| Formula | Symmetry | Case | Functional | Remark | Ionization potential [eV] |
|---|---|---|---|---|---|
| CuPt-ordered In0.5Ga0.5Sb (11-20) surface | R3m | film 4.4 angstroms in thickness | LDA | - | 5.01 |
| 2H-copper scandium oxide (11-20) surface | - | film 4.8 angstroms in thickness | PBE | - | 4.15 |
| ordered InSe0.5S0.5 | P63mc | isolated sheet, 1-layer | HSE06@PBE | doubtful | 6.79 |
| ordered Sn0.5Ge0.5 (0001) surface | R-3m | H-capped slab of thickness 7.1 Å | PBEsol | - | 4.58 |